Calculated properties

| Compound | Symmetry | Functional | Remark | Mixing energy relative to PbSiS3 and SnSiS3 in the R3c structure [meV atom⁻¹] |
|---|---|---|---|---|
| SnPbSi2S6 | R3, no. 146 | DFT-PBE | doubtful: it includes the strain energy of another functional's geometry | 0.115 |